First-principles data

Calculations on monoclinic ordered InP0.75As0.25 (Cm) ((001) plane strained biaxially by +0.5%) with PBEsol+D3 yield a calculated direct gap Eg,dir of 0.251 eV.